With HSE06, we obtain for substitutional gallium on the silicon site (site 2 of 5) in Si5Sn (No. 36) (1 in 30) a ΔE_sub of 0.27 eV.
Calculations on substitutional tin on the arsenic site (site 4 of 4) in AlAs6Ga3In2 (No. 25) (1 in 12) with r²SCAN yield a ΔE_sub of 1.61 eV.
With r²SCAN+D4, we obtain for substitutional gold on the mercury site (site 2 of 2) in BeHg3Te4 (No. 121) (1 in 12) (remark: doubtful: it includes the strain energy of another functional's geometry) a ΔE_sub of 0.68 eV.
Calculations on Mo substituting for Cu in stannite Cu2ZnGeS4 (I-42m) (1 in 10) with LDA (remark: doubtful: it includes the strain energy of another functional's geometry) yield a ΔE_sub of 2.50 eV.
With PET-OMat-S (machine-learned potential), we obtain for As substituting for P (site 3 of 3) in Al4NP3 (R3m) (1 in 12) a ΔE_sub of 0.51 eV.
With HSE06, we obtain for substitutional titanium on the hafnium site (site 2 of 2) in C2GeHf4Zn (No. 187) (1 in 16) a ΔE_sub of 0.11 eV.
Calculations on substitutional nickel on the zinc site (next to 6 La and 3 Mg) in LaMgZn (No. 157) (1 in 9) with PBEsol yield a ΔE_sub of 0.12 eV.
With PBEsol, we obtain for Lu substituting for La in La2Ir4CuP3 (P-4m2) (1 in 6) a ΔE_sub of 0.34 eV.